DFT results

Task: estimate the MACE-MPA-0 (machine-learned potential) result for TaRuCo2 in P4/mmm.
Answer: compression modulus 251 GPa

Q: What does WC give for SiGe in Pmma (+2.4% biaxial strain in the (100) plane)?
A: The lowest zone-centre optic mode frequency (negative when imaginary) is 105.5 cm⁻¹.

Q: What does DFT (PBE) give for Pd4GeSi3 in Pm?
A: The volume is 15.4 Å³/atom.

Q: What does DFT (r2SCAN) give for Fe2IrNi in P4/mmm?
A: The N(E) within ~0.2 eV of E_F is 0.847 states/eV per atom, the spin polarization around the Fermi energy is -73.80 % and the maximum site-projected spin moment is 3.374 μ_B.

Task: estimate the PET-OMat-S (machine-learned potential) result for Pd5AuSn2 in Pmm2 (at 2.5 GPa).
Answer: volume 16.6 Å³/atom

Q: What does DFT (PBE) give for CdNiO2 in R-3m (+2.4% biaxial strain in the (0001) plane)?
A: The maximum site-projected spin moment is 1.508 μ_B, the elastic strain energy is 7.912 meV atom⁻¹ and the mean in-plane normal stress in the tension-positive convention is 4.735 GPa.

Q: What does DFT-LDA give for an atomically thin sheet of Hf2ZrTiN4Br4 (+2.25% biaxial strain in its plane) (remark: doubtful)?
A: The VBM depth below vacuum is 6.68 eV.

Task: estimate the DFT (PBEsol) result for FeCo2Sn3 in Cmmm (+0.5% uniaxial strain along [100]).
Answer: N(E) within ~0.2 eV of E_F 1.052 states/eV per atom, spin polarization around the Fermi energy -58.28 %, maximum site-projected spin moment 1.455 μ_B, elastic strain energy 0.240 meV atom⁻¹ and σ_uniaxial (tensile > 0) 0.912 GPa

Task: estimate the HSE06@PBE result for a sheet of ZnSn3O4.
Answer: calculated minimum direct band gap 3.512 eV

Task: estimate the PET-OMAD-S (machine-learned potential) result for In3AlN4 in Pm (-1% uniaxial strain along [100]).
Answer: volume 14.1 Å³/atom

Task: estimate the AM05 result for half-Heusler NiMnSb in F-43m.
Answer: net magnetic moment μ 1.33 μB per atom
When it is measured, the saturation moment per atom is 1.33 μB (C1_b half-Heusler).

Task: estimate the PBE+D3(BJ) result for MoTaS3Se in P3m1 (on the lattice of MoReS3Se).
Answer: nearest-neighbor distance averaged over all atoms 2.442 Å and avg. NN distance at the Ta site (6 neighbors) 2.445 Å

Q: What does SCAN give for KCu3MnS4 in P-43m?
A: The calculated energy gap is 0.00 eV.

Task: estimate the RPBE result for body-centered cubic Rb (+2% uniaxial strain along [001]).
Answer: N(E) within ~0.2 eV of E_F 0.927 states/eV per atom, average Fermi velocity 7.402 10⁵ m/s, elastic strain energy -0.237 meV atom⁻¹ and σ_uniaxial (tensile > 0) -0.018 GPa

Q: What does PET-OMat-S (machine-learned potential) give for RuIr in P-6m2?
A: The volume is 14.1 Å³/atom.

Q: What does optB88-vdW give for L12 Pd3Fe (remark: doubtful)?
A: The average Fermi velocity is 2.768 10⁵ m/s.

Q: What does PBE+D3(BJ) give for MoW3S8 in R3m (-0.75% biaxial strain in the (0001) plane)?
A: The cell length a is 6.266 Å, the c-axis length is 18.14 Å, the ρ_calc is 7.303 g/cm^3, the nearest-neighbor distance averaged over all atoms is 2.400 Å, the minimum first-shell coordination distance d_min of S is 2.399 Å and the maximum distance from S to its first-shell neighbors is 2.405 Å.

Q: What does DFT (PBE) give for In3Al2N2Sb3 in Imm2?
A: The formation energy is 0.05 eV per atom.

Task: estimate the DFT (PBEsol) result for Ti4CN3 in Cmmm (+1.6% biaxial strain in the (010) plane).
Answer: volume 9.7 Å³/atom

Q: What does rev-vdW-DF2 give for Pb4SSeTe2 in Pm?
A: The CBM effective mass is 0.15 m₀.

Task: estimate the DFT (PBEsol) result for Sc4AlN5 in I4/mmm (at 2.5 GPa).
Answer: calculated energy gap 0.00 eV

Q: What does PET-OMat-S (machine-learned potential) give for In2AlSbAs2 in I-4m2 (-3% biaxial strain in the (001) plane, other dimensions held)?
A: The lowest zone-centre optic mode frequency (negative when imaginary) is 35.36 cm⁻¹.

Task: estimate the DFT (PBE) result for Pt2NiCuAl5 in P3m1 (+1.5% uniaxial strain along [0001]).
Answer: N(E) within ~0.2 eV of E_F 0.469 states/eV per atom

Q: What does DFT-LDA give for SnBeS2 in Cm?
A: The CBM effective mass is 0.48 m₀.

Task: estimate the DFT (PBEsol) result for Ge2SiN4 in I-42d (-2.25% biaxial strain in the (100) plane).
Answer: calculated minimum direct band gap 2.737 eV

Q: What does PBE+U give for Cs4K2Mn2O7 in P2_1/c?
A: The cell length a is 7.238 Å, the b-axis lattice constant is 9.489 Å, the c-axis length is 12.24 Å and the cell angle beta (conventional cell) is 126.1 deg.

Task: estimate the MACE-MPA-0 (machine-learned potential) result for CuAl in Fd-3m (remark: without LO-TO splitting).
Answer: highest optical phonon frequency at Γ 319 cm⁻¹

Q: What does DFT (PBEsol) give for Y2In3BN6 in Pmm2 (at 4 GPa)?
A: The cell length a is 3.228 Å, the b-axis lattice constant is 4.508 Å, the c-axis length is 10.21 Å, the ρ_calc is 6.894 g/cm^3, the nearest-neighbor distance averaged over all atoms is 2.124 Å and the avg. NN distance at the B site (6 neighbors) is 2.252 Å.

Task: estimate the DFT-LDA result for MgGeO2I2 in Pmm2.
Answer: N(E) within ~0.2 eV of E_F 0.378 states/eV per atom

Task: estimate the rigid-ion Morse (force field) result for Ba2SrZr3O9 in Pmm2 (remark: doubtful).
Answer: volume 14.6 Å³/atom

Task: estimate the optB88-vdW result for CoNi6Cu in P4/mmm (-1.6% uniaxial strain along [001]).
Answer: calculated energy gap 0.00 eV

Q: What does DFT (PBE) give for Al2PSb in P-4m2 (on the lattice of Al2AsSb)?
A: The calculated minimum direct band gap is 0.621 eV.